Simulation summary

HISS gives In on Si's site with added H near the interface of pseudomorphic Si0.75Ge0.25 on Si(001) (z = 3.4 Å into Si, with z = 0 at interface 1) (remark: one site in one model; not checked against measurements) a passivation energy ΔE_pass w.r.t. molecular H2 at EF − E_VBM = Eg/2 in Si0.75Ge0.25 (< 0 if exothermic) of 0.51 eV.
r2SCAN+rVV10 gives one H2 molecule on free-standing graphene with a divacancy whose 4 rim atoms each carry one H a ZPE correction (permeation TS minus free-gas reference) of 0.168 eV.